[DFT-LDA] PbOS in P4/nmm: ΔE_f = -0.42 eV atom⁻¹
[PBEsol0] La2LuAlO6 in P-6m2: calculated energy gap = 5.50 eV